First-principles data

| crystal | symmetry | theory | V/N [Å^3/atom] |
|---|---|---|---|
| Mn$_{2}$TlBr$_{6}$ | P$\bar{3}$1m, trigonal | r2SCAN+U+rVV10 | 29.8 |
| InEu$_{2}$SbO$_{7}$ | Imma, orthorhombic | r²SCAN | 13.3 |
| Cd$_{3}$CsBr$_{7}$ | C2/m, monoclinic | r2SCAN+rVV10 | 30.5 |
| NbTaSnO$_{6}$ | Cm, monoclinic | r²SCAN | 14.9 |
| AlRhNiZr | F$\bar{4}$3m, cubic | r²SCAN | 15.0 |
| ScRu2Si2 | Pbcm | r²SCAN | 14.6 |
| TaVFe2 | P4/mmm | r²SCAN | 13.5 |
| GaZr$_{4}$Si | I422, tetragonal | r²SCAN | 19.9 |